DFT results

| crystal | space group | theory | ΔEf [eV atom⁻¹] | measured |
|---|---|---|---|---|
| Sc₂NiRu | #225 | revTPSS | -0.52 | - |
| Au4Zn3Al | R-3m | r²SCAN | -0.24 | - |
| CoAl(BO₃)₂ | #13 | r²SCAN+U | -2.46 | - |
| LaScTe6 | Pmmn | r²SCAN+rVV10 | -1.03 | - |
| HfPN | #129 | GGA-PBEsol | -1.24 | - |
| AuGaS₂ | #72 | r²SCANh | -0.59 | - |
| CuCd₂AlTe₄ | #121 | r²SCAN+rVV10 | -0.44 | - |
| Zn₅O₄F₂ | #38 | r²SCAN | -1.76 | - |
| Na₄Ag₂O | #139 | r²SCAN | -0.48 | - |
| Pd₂AuZn | #123 | r²SCAN | -0.35 | - |
| wurtzite AlAs | P63mc | HSE06+D3 | -0.54 | AlAs (F-43m): formation enthalpy = -27.8 kcal/mol (298 K) |
| KLa₂CuO₄ | #164 | r²SCAN+U | -2.75 | - |
| Na₃C₆S | #59 | r²SCAN | -0.36 | - |
| BaMgPt₂O₆ | #193 | r²SCAN | -1.65 | - |
| W₂Tc₅Ge₂ | #63 | r²SCAN | -0.06 | - |
| AgIn₃Sb₂Te₂ | #115 | r²SCAN+rVV10 | -0.26 | - |
| AgCr(SeO₃)₂ | #148 | r²SCAN | -1.06 | - |
| NaAlSn₄Ge | #1 | r²SCAN+rVV10 | -0.06 | - |
| C14 Laves phase ScRe₂ | - | r²SCAN | -0.38 | - |
| Hf₄ZrAl₃C₇ | #156 | r²SCAN | -0.72 | - |
| Sc₃AlO | #221 | r²SCAN+rVV10 | -1.59 | - |
| ordered Ge₀.₅Si₀.₅O₂ | #20 | r²SCAN | -2.37 | - |
| CsAgSiTe3 | P213 | r²SCAN | -0.44 | - |
| Cs₂Sc(HPO₃)₂F | #164 | r²SCAN | -2.36 | - |
| CoPt₂ | #71 | r²SCAN | -0.10 | - |
| CdGaSbS | Pmn21 | r²SCAN | -0.50 | - |
| KNi₂Ir₃S₈ | #12 | LDA | -0.54 | - |
| γ-MoC | P-6m2 | r²SCAN | -0.16 | formation enthalpy = -8.4 kJ/mol (simple hexagonal, 298 K) |
| ordered CaZr₀.₅Ti₀.₅SiO₅ | #2 | PBE0 | -3.25 | - |
| Ti₄ZnSi₂B₄ | #65 | r²SCAN | -0.67 | - |
| ScPb₃ | #221 | r²SCAN | -0.17 | - |
| copper germanide (Cu₃Ge) | #225 | r²SCAN | 0.07 | - |